Q: What does r²SCAN give for an O atom (bonded to 1 In, 1 Ga and 1 Zn; 2.85 Å from the defect) at an O vacancy holding one H (charge -1; as H on metal; the missing O was bonded to 1 Ga and 2 Zn; nearest metals Zn at 1.3 Å, Zn at 1.6 Å, Ga at 1.7 Å, In at 3.1 Å and Zn at 3.5 Å) in low-density amorphous structure of InGaZnO$_4$ at 5.24 grams per cubic centimetre (remark: such values missed their lab check; a learned potential made the glass; metals trap two of the electrons, and in HSE06 such forms are almost never as stable as charge +1)?
A: The C_Q(¹⁷O) is 5.38 MHz and the asymmetry η$_Q$ of the quadrupole coupling tensor is 0.61.

Q: What does PBEsol ΔSCF on r2SCAN geometries give for silicon-site bismuth (Bi$_{\mathrm{Si}}$) in sinoite (disilicon dinitride oxide) (charge +1, atom: Si with 1 O at 1.62 Å and 3 N at 1.70 to 1.73 Å, 3.1 Å from the defect) (remark: such values missed their lab check; the frozen core may make Si's shifts 10 to 20% too large)?
A: The Si 2p core-level binding energy shift from the defect-free crystal is 0.68 eV.